Simulation summary

ordered AlP0.4As0.6 (Imm2) | GFN1-xTB (tight binding) | Voigt–Reuss–Hill shear modulus: 32.48 GPa | Young's modulus (Voigt–Reuss–Hill average): 84.14 GPa | polycrystalline Poisson's ratio ν (Hill average): 0.295 | empirically predicted hardness H_V: 4.905 GPa | aggregate compressional wave velocity V_P: 5.855 km/s | transverse sound velocity v_t of the polycrystalline aggregate: 3.157 km/s
α-manganese(II) sulfide | SevenNet-l3i5 (machine-learned potential) (remark: not the ground state) | Voigt–Reuss–Hill shear modulus: 40.38 GPa | Young's modulus (Voigt–Reuss–Hill average): 95.39 GPa | C11: 119.7 GPa | C12: 14.95 GPa | C44: 33.91 GPa | polycrystalline Poisson's ratio ν (Hill average): 0.181; vs experiment: C11 = 143 GPa (NaCl structure), C12 = 74 GPa (NaCl structure), C44 = 52 GPa (NaCl structure)